Formula & Space group & System & Functional & Remark & Result \\
\hline
ScCoGa4 & Cmcm, orthorhombic & - & DFT (r2SCAN) & - & net moment 0.0 μB/atom \\
Zr6Ni2N & C2/m, monoclinic & neutral V_N defect, in the nitrogen-rich limit & DFT (r2SCAN) & - & defect formation energy 4.3 eV \\
SmNbSi & P4/nmm, tetragonal & - & DFT (r2SCAN) & - & bulk modulus 98 GPa \\
NbAl2 & P63/mmc, hexagonal & - & DFT (r2SCAN) & - & computed band gap 0.0 eV \\
Er3CuAu2Al3 & P-62m, hexagonal & - & DFT (r2SCAN) & - & mean energy of a set of vacancies 1.80 eV \\
Ga35VN36 & P3m1, trigonal & - & DFT (r2SCAN) & the magnetic order is undecided & net moment 0.0 μB/atom \\
ordered Ga0.25Al0.75N & Cm, monoclinic & - & DFT (r2SCAN) & - & energy of formation -1.4 eV/atom \\
NbWB & Cmcm, orthorhombic & (1 1 1) surface & DFT (r2SCAN) & - & work function 4.6 eV \\
Zr2Se & P63/mmc, hexagonal & - & DFT (r2SCAN) & - & bulk modulus 112 GPa \\
Nb7Ni6 & R-3m, rhombohedral & (01-12) surface & DFT (r2SCAN) & - & surface energy 2.6 J/m2 \\
AuRuTe4 & P2/m, monoclinic & - & DFT (r2SCAN) & - & volume 27 Å³/atom \\
Hg6Cd & P4/mmm, tetragonal & - & r2SCAN+rVV10 & - & density 12.54 g/cm³; cohesive energy 0.79 eV/atom; states at Fermi level 0.29 per eV per atom \\
CoMo3Sb4O4F36 & P1 & - & hybrid DFT (HSE06) & - & computed least direct gap 2.94 eV \\
fersmite (calcium metaniobate) & - & - & the Bethe-Salpeter equation (on r2SCAN's bands) & - & binding energy of the lowest singlet exciton by the Bethe-Salpeter equation 1.199 eV; separation of the lowest singlet from the first that isn't dark 0.000 meV; height of the lowest singlet exciton above the lowest triplet 175.8 meV \\
Sn4S5 & I4/m, tetragonal & - & r2SCAN+rVV10 & - & net moment 0.0 μB/atom \\
brownmillerite Sr2MnGaO5 & - & - & DFT (r2SCAN) & - & bulk modulus 127 GPa \\